monoclinic Pd₂Rb₄Se₃S [Cm, monoclinic] by DFT (PBEsol) (remark: doubtful) => electron effective mass m* 0.62 m_e
hexagonal ZnMo₄GeC₂ [P-6m2, hexagonal] by DFT (PBEsol) => ΔHf -0.1 eV atom⁻¹
full-Heusler GaRu₂Nb by DFT (PBEsol) => volume per atom 14 Å³/atom
orthorhombic Cd₂SeS [Cmmm, orthorhombic] by r2SCAN meta-GGA => highest Γ-point phonon frequency of the simulation cell 293.3 1/cm, formation energy referenced to the P42/mnm phases of CdS and CdSe 2.545 meV/atom